(11-20)-oriented K1 S2 Ti1 surface (R-3m, No. 166), 5.5 Å thick film / DFT-PBE / surface energy σ: 0.3 J/m^2
PdNi2 (I4/mmm), (101) surface, 7.7 Å film / DFT (LDA) / density of states within about 0.2 eV of the Fermi energy: 1.912 states/eV per atom / DOS spin polarization near EF: -79.67 % / maximum site-projected spin moment: 0.833 μB
(11-20)-oriented As1 In2 Sb1 surface (P3m1, No. 156), 9.1 Å thick film / HSEsol / electron affinity (EA): 4.0 eV
rock salt TiN (Fm-3m, No. 225) / DFT (LDA) (remark: doubtful: it includes the strain energy of another functional's geometry) / formation energy from the elements: -2.2 eV/atom [experiment: formation enthalpy = -336.6 kJ/mol, or -1.744 eV/atom (face-centred cubic, 298 K)]
half-Heusler LaPtBi / MACE-MPA-0+D3(BJ) (machine-learned potential) / atomic volume: 27 A^3/atom
(0 0 1)-oriented Mo1 N2 O2 Ti1 surface (C2/m, No. 12), 12.6 Å thick film / DFT-r2SCAN / electron affinity (EA): 5.0 eV
(0 0 1)-oriented Fe1 Li1 O2 surface (I41/amd, No. 141), 4.1 Å thick film / DFT-PBEsol / net magnetic moment μ: 1.0 μ_B/atom
(11-20)-oriented Cd1 Hg1 Se2 surface (P3m1, No. 156), 6.5 Å thick film / DFT-PBEsol / ionization energy: 5.7 eV
Au3 Cu1 Sn4 (P-3m1, No. 164) / MACE-MPA-0 (machine-learned potential) (remark: without LO-TO splitting) / maximum zone-center phonon frequency (no LO-TO splitting): 184 cm⁻¹
(11-20)-oriented ferroelectric LiTaO3 surface (R3c, No. 161), 10.3 Å thick film / DFT-PBEsol / electron affinity (EA): 3.2 eV
wurtzite SiC, neutral C on the Si site, C-rich case, periodic cell with 36 atoms / DFT-PBEsol (remark: doubtful: it includes the strain energy of another functional's geometry) / formation energy E_f: 3.0 eV
Br8 Hf1 Zr1 (P2, No. 3), neutral Br self-interstitial, simulation box of 30 atoms / vdW-DF2 / calculated maximum gap around the Fermi energy: 1.332 eV / calculated energy of the lowest unoccupied state relative to the highest occupied state: 0.507 eV
cuprostibite (Cu2Sb), (0 0 1)-oriented surface, 6.2 Å thick film / WC (remark: doubtful) / density of states within about 0.2 eV of the Fermi energy: 0.352 states/eV per atom
(1 0 0)-oriented PbFCl-type BaHCl surface, 8.8 Å thick film / rSCAN / ionization energy: 5.2 eV
Bi1 Sb1 Sn1 Te4 (R3m, No. 160), isolated sheet, layer count 1 / rev-vdW-DF2 / average nearest-neighbor distance: 3.092 Å / thickness between the outermost atoms: 11.24 Å / a-axis lattice constant: 4.374 Å
Ba2Ca5 (C2/m), (100) surface, 19.7 Å film / DFT (LDA) / density of states within about 0.2 eV of the Fermi energy: 1.258 states/eV per atom
Ge3 N8 Sn3 (R-3m, No. 166) / DFT-PBEsol / a-axis lattice constant: 6.098 Å / c-axis lattice parameter: 15.11 Å
(10-10)-oriented Ag1 Au1 Sn2 surface (P-3m1, No. 164), 3.7 Å thick film / DFT (LDA) / density of states within about 0.2 eV of the Fermi energy: 0.491 states/eV per atom
TaIrSi2 (Pmn21), (110) surface, 10.0 Å film / DFT-PBE / average nearest-neighbor distance: 2.448 Å / slab thickness between the outermost nuclei: 9.521 Å / smallest interatomic separation: 2.319 Å
As1 B6 N3 P2 (P31m, No. 157) / MACE-MPA-0 (machine-learned potential) / incompressibility: 200 GPa
Au1 Ge2 Pt1 Zn2 (R3m, No. 160), Ga incorporated on the Ge sublattice (next to 1 Au, 3 Pt and 6 Zn), 1 of 8 replaced / DFT-PBE (remark: doubtful: it includes the strain energy of another functional's geometry) / substitutional energy: -0.3 eV
(1 0 0)-oriented As3 In5 Sb2 surface (I-4m2, No. 119), 6.7 Å thick film / DFT-r2SCAN / surface energy σ: 0.5 J/m^2
cubic BaF2 / DFT-PBE / formation energy from the elements: -3.9 eV/atom [experiment: formation enthalpy = -1207.1 kJ/mol (298 K)]
Bi1 Sb3 Se2 Te4 (Cm, No. 8), isolated sheet, 2L / DFT (LDA) / calculated direct gap Eg,dir: 0.474 eV
Al5 As3 Ga1 N3 (P3m1, No. 156), Hg incorporated on the Al sublattice (site 5 of 5), 20% Hg-doped / DFT-PBEsol / density of states within about 0.4 eV of the Fermi energy: 0.168 states/eV per atom
příbramite (CuSbSe2) (Pnma, No. 62), (0 1 0)-oriented surface, 10.1 Å thick film / DFT-PBE / ionization energy: 4.9 eV [experiment: CuSbSe2 (Pnma): ionisation energy = 4.88 eV (hydrazine solution-processed film)]
Ni1 S2 Ti1 (Imm2, No. 44) / DFT-PBEsol / atomic volume: 14 A^3/atom
filled skutterudite SrFe4Sb12 / AM05 / maximum site-projected spin moment: 0.584 μB
(0 0 1)-oriented Nb1 O4 Y1 surface (P2/c, No. 13), 5.3 Å thick film / DFT-r2SCAN / electron affinity (EA): 3.0 eV
Br1 Cs2 I1 (P4/mmm, No. 123) / DFT-PBEsol (remark: doubtful) / harmonic average of the effective mass of holes over crystal directions: 1.096 m_e
Bi2 Mn1 Te4, isolated sheet / LAK / ionization energy: 5.0 eV
(10-10)-oriented Fe2P-type Pd2Ge surface, 17.3 Å thick film / DFT (LDA) / average nearest-neighbor distance: 2.474 Å / slab thickness between the outermost nuclei: 15.53 Å / smallest interatomic separation: 2.389 Å